compound  case  functional  remark  result
the aqueous cleavage of the Si-Ge bond of SiH(GeH3)2-GeH3 (a cluster model of SiGe) by HF with H3O⁺  3 further explicit waters, etchant at 1 mol/L, its parts already together, direct path with no adduct  PBE0-D3(BJ)/SMD//B3LYP-D4  this method missed its lab check; the change with temperature is unreliable; a lower path may exist; ωB97M-V's barriers for Ge and SiGe are far above those from measured etch rates  per-bond log10 TST rate (rate in s⁻¹) for 1 M preassociated etchant at T = 80 °C -9.9
HF-mediated scission, with H₃O⁺ present, of the Ge-Ge σ bond in GeH₂(OH)-GeH₃ in water (cluster model of germanium)  3 extra explicit H2O, [preassociated etchant] = 1 M, direct route, no adduct  PBE0-D3(BJ)/SMD//B3LYP-D4  this method missed its lab check; the change with temperature is unreliable; ωB97M-V's barriers for Ge and SiGe are far above those from measured etch rates  per-bond log10 TST rate (rate in s⁻¹) for 1 M preassociated etchant at T = 80 °C -11.6
Mo–N bond cleavage in MoO₂(OH)-NHMoO₂OH (a cluster model of an oxidized molybdenum nitride surface) by HCl in aqueous solution  3 additional explicit water molecules, 1 M preassociated etchant, incoming ligand binds to the metal first  r2SCAN-D4/SMD//B3LYP-D4  this method missed its lab check; the change with temperature is unreliable; the metal has fewer neighbors than in many solids, so may react far more easily than its film; the metal may hold too few waters; ωB97M-V's barriers on metals are below measured ones; forms with a further bridge, which can be much lower, were left out  per-bond log10 TST rate (rate in s⁻¹) for 1 M preassociated etchant at T = 80 °C 9.6
Si-Si bond cleavage in Si(OH)₃-SiF₃ (a cluster model of silicon) by F⁻ in aqueous solution  with 3 extra explicit water molecules and 1 M etchant, via an associative route  r2SCAN-D4/SMD//B3LYP-D4  this method missed its lab check; the change with temperature is unreliable  log10 of the per-bond transition state theory rate in s⁻¹ at 80 °C in 1 M etchant 8.1
wet chemical oxidation of the Ge-Si bond in SiGe (cluster model Ge(SiH₃)(OH)₂-SiH₃) by HO₂⁻ in water  2 additional explicit water molecules, 1 M etchant, stepwise oxidation  r2SCAN-D4/SMD//B3LYP-D4  this method missed its lab check; the change with temperature is unreliable; ωB97M-V's barriers for Ge and SiGe are far above those from measured etch rates  log10 of the per-bond transition state theory rate in s⁻¹ at 80 °C in 1 M etchant 8.6
aqueous-phase Si–Br bond breaking induced by the OH⁻ ion in Si(SiH₃)₃–Br (model cluster for halogen-etched silicon)  direct mechanism with no adduct intermediate, 4 additional explicit waters, etchant concentration 1 mol/L  PBE0-D3(BJ)/SMD//B3LYP-D4  this method missed its lab check; the change with temperature is unreliable; rough, as its top isn't a saddle  log10 of the per-bond transition state theory rate in s⁻¹ at 80 °C in 1 M etchant 6.1
Si–N scission reaction between F⁻ and a water-solvated silicon nitride cluster (SiF₃-NHSi(OH)₃)  with 3 extra explicit water molecules and 1 M etchant, via an associative route  ωB97M-V/C-PCM//B3LYP-D4  this method missed its lab check; the change with temperature is unreliable; ωB97M-V's Si-N barriers are far below those from measured etch rates  log10 of the per-bond transition state theory rate in s⁻¹ at 80 °C in 1 M etchant 5.2
the aqueous cleavage of the Ge-Si bond of Ge(OH)3-SiH3 (a cluster model of SiGe) by HF2⁻ with NH4⁺  3 further explicit waters, etchant at 1 mol/L, its parts already together, associative path  r2SCAN-D4/SMD//B3LYP-D4  this method missed its lab check; the change with temperature is unreliable; ωB97M-V's barriers for Ge and SiGe are far above those from measured etch rates  per-bond log10 TST rate (rate in s⁻¹) for 1 M preassociated etchant at T = 80 °C -10.7
the aqueous cleavage of the Si-C bond of SiF3-C(SiH3)3 (a cluster model of SiC or SiCO) by HF  3 further explicit waters, etchant at 1 mol/L, associative path  LC-ωPBE-D3(BJ)/SMD//B3LYP-D4  this method missed its lab check; the change with temperature is unreliable  log10 of the per-bond transition state theory rate in s⁻¹ at 80 °C in 1 M etchant -9.6
Ge–O bond cleavage in GeF₃-OGe(OH)₃ (a cluster model of GeO₂) by H₂O₂ in aqueous solution with the reagent's O–O bond left intact  with 3 extra explicit water molecules and 1 M etchant, via an associative route  r2SCAN-D4/SMD//B3LYP-D4  this method missed its lab check; the change with temperature is unreliable  log10 of the per-bond transition state theory rate in s⁻¹ at 80 °C in 1 M etchant 6.5
HF₂⁻ attack with Si–N bond breaking at the SiF₂-NH site of a SiF₂NH(SiH₂NH) ring cluster representing silicon nitride in aqueous medium  with 3 extra explicit water molecules and 1 M etchant, via an associative route  PBE0-D3(BJ)/SMD//B3LYP-D4  this method missed its lab check; the change with temperature is unreliable; rough, as its top isn't a saddle; ωB97M-V's Si-N barriers are far below those from measured etch rates  log10 of the per-bond transition state theory rate in s⁻¹ at 80 °C in 1 M etchant 6.8
Si-O bond rupture in the Si(CF₃)(OH)₂-OSiH₃ model cluster by acid hydrolysis with H₃O⁺(aq), representing a low-k film or a silane monolayer  with 3 extra explicit water molecules and 1 M etchant, via an associative route  PBE0-D3(BJ)/SMD//B3LYP-D4  this method missed its lab check; the change with temperature is unreliable; probably too high, as the hydronium must stay beside the bond  log10 of the per-bond transition state theory rate in s⁻¹ at 80 °C in 1 M etchant -1.5; log10 of the per-bond transition state theory rate in s⁻¹ at 160 °C in 1 M etchant -0.8